First-principles data

Ni3In in No. 221, point defect v_Ni (q = 0), 32-atom cell | PBE | mean outward relaxation of the nearest neighbours around the defect -0.001 angstrom | greatest distance moved by any host atom 0.133 angstrom